Simulation summary

Crystal & Case & Functional & Remark & Voronoi volume of the W solute [Å³] \\
\hline
W substituting for Si at the coincidence interface of tetragonal MoSi2(110) with Ti-terminated TiN(111) & most stable site, one solute atom per 0.71 nm², matched at 4:9 surface cells, rotated by 0.1°, TiN strained by 0.9% and 0.6% & DFT-r2SCAN & an idealized interface, with no sites tried inside the TiN & 14.7 \\